Computed values

* Gd2Ba2O5 in R-3m: r2SCAN volumetric mass density 7.21 g/cm3, cohesive energy 6.19 eV/atom
* BaSiOTeSe in Pna21: HSE06+D3 calculated direct band gap 2.89 eV, volumetric mass density 5.13 g/cm3, ΔE vs. competing phases 40 meV atom⁻¹
* MoRuF6 in Fm-3m: r2SCAN+U ΔH_f -2.2 eV/atom
* Ba2BiTaO6 in R-3: HSEsol ΔH_f -2.7 eV/atom
* vanadium(III) oxyfluoride (VOF) in Cmmm: HSE06 calculated direct band gap 1.82 eV
* MnCrB2 in Amm2, double counting: fixed, kelvin: 600: PBEsol+DMFT at 600 K with a fixed double counting, paramagnetic DMFT spectral gap in the paramagnetic state 0.0 eV, local magnetic moment at long times in dynamical mean-field theory 1.4 Bohr magnetons, instantaneous local moment from dynamical mean-field theory 2.30 Bohr magnetons
* lead(II) metasilicate (PbSiO3) in R3m: HSE06 calculated direct band gap 5.21 eV
* YCr4Fe8 in I4/mmm: PBEsol volumetric mass density 8.03 g/cm3, D(E_F) 1.28 per eV per atom